orthorhombic intermetallic NiPt$_2$Cu$_3$ (space group Pmmm, no. 47) was studied in EAM (force field), where its atomic volume equals 12.2 Å3/atom.
Within r2SCAN, tetragonal CuNpPO (space group P4/nmm, no. 129) is found to have a DOS within ~0.2 eV of E$_F$ of 0.502 states/eV per atom, a spin polarization near E$_F$ of 87.24 % and a maximum spin magnetic moment on a single atom of 3.207 μ_B.
Within r2SCAN, orthorhombic intermetallic YPd$_2$Zn (space group Pmma, no. 51) (with the lattice vectors of YNi$_2$Zn) is found to have a calculated E$_{gap}$ of 0.00 eV.
NaCuBrI (space group P3m1) was studied in PET-OMat-S (machine-learned potential), where its min. optical phonon freq. at Γ (imag. as negative) equals 28.84 cm-1.
MnNi6Al (space group P4/mmm) was studied in r2SCAN, where its mass per unit volume equals 8.129 g cm⁻³, its average nearest-neighbor distance equals 2.494 angstrom, its lattice parameter a equals 3.548 angstrom, its lattice constant c equals 7.043 angstrom and its avg. NN distance at the Al site (12 neighbors) equals 2.496 angstrom.
Within EAM (force field), rhombohedral intermetallic AlMo (space group R$\bar{3}$m, no. 166) (remark: doubtful: it relaxed to a cell whose proportions differ from the given one's by over 8%) is found to have an atomic volume of 17.2 Å3/atom.
Within HSE06, cubic LiAg$_3$HfTe$_4$ (lithium silver hafnium telluride) (space group P$\bar{4}$3m, no. 215) is found to have a calculated E$_{gap}$ of 2.41 eV.
orthorhombic intermetallic W$_4$Ru$_2$CoCu (space group Amm2, no. 38) (+2% uniaxial deformation along [001], cell otherwise fixed) was studied in MACE-MPA-0 (machine-learned potential), where its energy difference ΔE with respect to the unstrained lattice equals 6.664 meV per atom and its uniaxial stress (tension positive) equals 7.253 GPa.
trigonal ZrMo$_2$S$_3$Te$_3$ (space group P3m1, no. 156) was studied in r2SCAN+rVV10, where its ΔE$_f$ equals -0.69 eV per atom.
FeCu3Ni3 (space group R3m) was studied in PBEsol, where its mass per unit volume equals 9.212 g cm⁻³, its average nearest-neighbor distance equals 2.459 angstrom, its lattice parameter a equals 2.482 angstrom, its lattice constant c equals 42.84 angstrom and its avg. NN distance at the Cu site (12 neighbors) equals 2.499 angstrom.
Within LDA, Li2CdSiTe4 (space group I-42m) (-2.25% uniaxial strain along [001], other dimensions held) is found to have a calculated E$_{gap}$ of 1.17 eV.
trigonal Ge$_3$Si$_2$C (space group P3m1, no. 156) was studied in LAK, where its DOS within ~0.4 eV of E$_F$ equals 0.072 states/eV per atom.